Task: estimate the optB88-vdW//rev-vdW-DF2 result for the reaction Ti(CH3)Cl3* → TiCl3* + CH3* on Si/Ti-terminated Ti5Si3(0001) (remark: this method puts whole depositions too far uphill; the program warned about an electronic state).
Answer: ΔE_rxn (species adsorbed separately) -1.88 eV

Q: What does harmonic transition-state theory on optB88-vdW//rev-vdW-DF2 give for the reaction Ru(Me-amd)2(CO)2* → Ru(Me-amd)2(CO)* + CO* on Al-terminated RuAl(100) precovered with 4.3 C2H5 per nm² (1.61 nm² cell, Me-amd: N,N'-dimethylacetamidinate) (remark: the same calculation in rev-vdW-DF2 missed its lab check on clean surfaces' barriers; may be too fast, as any rise to the separated fragments isn't counted)?
A: The log10 k_fwd (s⁻¹) at 200 °C is -13.8, the log10 k_fwd (s⁻¹) at 300 °C is -10.1, the log10 k_fwd (s⁻¹) at 400 °C is -7.4 and the log10 of the probability of reaction per impinging gas molecule at 300 °C, provided the layer does not block it is -19.5.

Task: estimate the G0W0@ωB97X-D3(BJ)//ωB97X-D3(BJ) result for gaseous BMe2(NMe2) (name: (dimethylamino)dimethylborane).
Answer: IE of occupied level 7, numbered from the top with degenerate levels merged 14.0 eV, IE of occupied level 8, numbered from the top with degenerate levels merged 14.0 eV, IE of occupied level 9, numbered from the top with degenerate levels merged 14.8 eV, IE of occupied level 10, numbered from the top with degenerate levels merged 15.5 eV, IE of occupied level 11, numbered from the top with degenerate levels merged 15.8 eV and IE of occupied level 12, numbered from the top with degenerate levels merged 17.0 eV

Q: What does HSE06 on r2SCAN geometries give for an In atom (with a share of the trapped electrons; neighbours O at 2.14, 2.15, 2.20 and 2.34 Å; nearest metal Ga at 2.69 Å; 1.87 Å from the defect) at an O vacancy with one H 3.2 Å away (charge -1; as H on metal; the missing O was bonded to 1 In, 1 Ga and 2 Zn; the metals nearest to the vacant site are Ga at 1.5 Å, In at 1.9 Å, Zn at 2.2 Å, In at 3.0 Å and In at 3.6 Å) in non-crystalline In–Ga–Zn oxide with [In]:[Ga]:[Zn] = 2:1:2 (remark: such values missed their lab check, which had only other elements; a learned potential made the glass; metals trap two of the electrons, and in HSE06 such forms are almost never as stable as charge +1)?
A: The ¹¹⁵In NQCC (C_Q) is -276 MHz and the EFG tensor asymmetry is 0.68.